DFT results

1. WNi4 [C2/m]: HSE mean density of states in a window of roughly ±0.4 eV centred on E_F 0.524 states/eV per atom
2. TaW₃S₂Se₆ [Pmm2]: r²SCAN mean density of states in a window of roughly ±0.4 eV centred on E_F 0.303 states/eV per atom
3. TaSiGe [P3112]: HSE mean density of states in a window of roughly ±0.4 eV centred on E_F 0.250 states/eV per atom, Hill shear modulus 138.9 GPa, modulus of elasticity (Hill average) 333.1 GPa, formation energy referenced to the P6422 phases of TaSi₂ and TaGe₂ 23.09 meV/atom, Poisson's ratio (Hill) 0.199, isotropic aggregate V_P 5.995 km/s
4. Lu3ScNb4Si4 [I4mm]: GGA-PBEsol mean density of states in a window of roughly ±0.4 eV centred on E_F 0.769 states/eV per atom, maximum zone-centre phonon frequency ω_max of the modelled cell 330.1 cm^-1, formation energy referenced to the P4/nmm phases of ScNbSi and LuNbSi 2.901 meV/atom
5. Nb2VB6 [R-3m]: r²SCAN mean density of states in a window of roughly ±0.4 eV centred on E_F 0.404 states/eV per atom, formation energy referenced to the P6/mmm phases of VB₂ and NbB₂ 29.68 meV/atom
6. V6SnGe [Pm-3], Zn substituting for Ge, 1 in 4: r²SCAN+D3(BJ) mean density of states in a window of roughly ±0.4 eV centred on E_F 1.240 states/eV per atom
7. Ca₆MgGa [I4/mmm], neutral Ca self-interstitial (Caᵢ), 32-site supercell: BEEF-vdW (remark: doubtful: a label or description may not fit the structure that was computed) mean density of states in a window of roughly ±0.4 eV centred on E_F 0.972 states/eV per atom
8. LaAg₅Zn₇ [C2]: HSE mean density of states in a window of roughly ±0.4 eV centred on E_F 0.388 states/eV per atom
9. CaCu₂Pd₂Zn₂ [Imm2]: r²SCAN mean density of states in a window of roughly ±0.4 eV centred on E_F 0.273 states/eV per atom, formation energy referenced to the I4/mmm phases of CaCu₄Zn₂ and CaPd₄Zn₂ -51.68 meV/atom
10. VNi₂ [C2/m]: GGA-PBEsol mean density of states in a window of roughly ±0.4 eV centred on E_F 0.866 states/eV per atom
11. ScPdGa [P6̄m2], neutral Sc vacancy (V_Sc), 36-site supercell: GGA-PBEsol mean density of states in a window of roughly ±0.4 eV centred on E_F 0.654 states/eV per atom
12. Fe₃Ni₄Ga [I4/mmm], neutral antisite Ni on the Ga sublattice (Ni_Ga), 32-site supercell: N12 mean density of states in a window of roughly ±0.4 eV centred on E_F 0.948 states/eV per atom, spin polarisation of the electronic states near the Fermi level -58.96 %, M_tot per cell 38.86 μ_B, maximum spin magnetic moment on a single atom 2.582 μ_B
13. HfNi₇As₂ [I4/mmm], neutral Hf vacancy (V_Hf), 50-site supercell: optB86b-vdW mean density of states in a window of roughly ±0.4 eV centred on E_F 0.531 states/eV per atom
14. HfZr₃C₂ [P3̄m1]: vdW-DF-cx mean density of states in a window of roughly ±0.4 eV centred on E_F 0.806 states/eV per atom
15. Mn2FeB2 [P4/mbm], S substituting for B, 12.5% S: GGA-PBEsol mean density of states in a window of roughly ±0.4 eV centred on E_F 0.843 states/eV per atom, spin polarisation of the electronic states near the Fermi level 11.66 %, M_tot per cell 18.14 μ_B, maximum spin magnetic moment on a single atom 1.666 μ_B
16. L12 Ni3Ge [Pm-3m], Rh substituting for Ge, 1 in 8: GGA-PBEsol mean density of states in a window of roughly ±0.4 eV centred on E_F 0.992 states/eV per atom
17. HfNi₂ZnAl₄ [I4/mmm]: r²SCAN+SOC mean density of states in a window of roughly ±0.4 eV centred on E_F 0.363 states/eV per atom
18. Mg₂Ni₃In₃ [P6₃/mcm]: HSE mean density of states in a window of roughly ±0.4 eV centred on E_F 0.265 states/eV per atom
19. Ta₂Pd₁₈In₃Ga [I4/mmm]: HSE mean density of states in a window of roughly ±0.4 eV centred on E_F 0.205 states/eV per atom
20. Ta5V5Si6 [Amm2]: optPBE-vdW mean density of states in a window of roughly ±0.4 eV centred on E_F 0.714 states/eV per atom
21. CaLa3Se4 [Cmmm], P substituting for Se (next to 2 Ca and 4 La), 1 in 16: GGA-PBEsol mean density of states in a window of roughly ±0.4 eV centred on E_F 0.493 states/eV per atom
22. Ti8Ni2CuAg [I4/mmm]: vdW-DF-cx mean density of states in a window of roughly ±0.4 eV centred on E_F 0.785 states/eV per atom
23. Pt₅GaBi [P4/mmm], As substituting for Bi (As_Bi), 1 in every 4 substituted: TM mean density of states in a window of roughly ±0.4 eV centred on E_F 0.351 states/eV per atom
24. FeIr₃ [Pm3̄m], Mo substituting for Fe (Mo_Fe), doped with 11.1% molybdenum: r²SCAN mean density of states in a window of roughly ±0.4 eV centred on E_F 0.820 states/eV per atom, spin polarisation of the electronic states near the Fermi level 20.60 %, M_tot per cell 30.53 μ_B, maximum spin magnetic moment on a single atom 3.291 μ_B